Simulation summary

We ran HSE06 on AlSbTe in Pnma and found that its theoretical band gap is 1.48 eV.